DFT results

Q: What does r²SCAN give for Hf2Si [P6222]?
A: The ε_misfit on ZnO(0001) (best match with symmetry retained) is 6.5 %, the area of the smallest interface cell matching the ZnO(0001) substrate to within 2% is 172 Å², the misfit strain for the best simple symmetry-preserving match to ZnO(0001) is 6.5 % and the lattice mismatch strain with the ZnO(0001) substrate at the best simple match is 6.5 %.